compound & theory & remark & d$_{min}$(Ru_ads-Ru_surf) [Å] & d(C_ads–Ru_surf), shortest [Å] & d(H_ads–Ru_surf), shortest [Å] & d(O_ads–Ru_surf), shortest [Å] & longest ruthenium-carbon bond length in the adsorbate [Å] & r(C–H) within the adsorbate [Å] \\
\hline
Ru(C2H5)Cp(CO) adsorbed on Ru(0001) & rev-vdW-DF2 & some starts fell apart, so it may be short-lived & 2.63 & 2.01 & 1.79 & 2.25 & 2.35 & 1.24 \\